Compound, Space group, Functional, Result
Al2HgS4, Pc, r2SCAN+rVV10, ΔEf -0.98 eV atom⁻¹
HgK2S4Sn, I-42m, r2SCAN+rVV10, calculated density 4.35 g cm⁻³; decomposition energy (negative if stable) -15 meV atom⁻¹; cohesive energy Ec 3.20 eV atom⁻¹